Computed values

| Compound | Symmetry | Functional | E_f [eV/atom] | lab value |
|---|---|---|---|---|
| PbSiO3 | P2/c | PBE0 | -2.24 | formation enthalpy -273.83 kcal/mol (alamosite) |